Calculated properties

## Mo2 S1 Se2 Te1, two-dimensional (2D) nanosheet
vdW-DF-cx results
vacuum work function: 5.08 eV

## Ca1 Ga1 Ge1 H1 [P3m1]
r²SCAN results
lowest q = 0 optical phonon frequency ν$_{opt}$ (minus sign if imaginary): 144.2 cm⁻¹